Calculated properties

[r2SCAN] Cs2CdSn (space group Cmcm): minimum Cd–Sn interatomic distance = 2.77 Å, Cs–Cs nearest-neighbor distance = 4.05 Å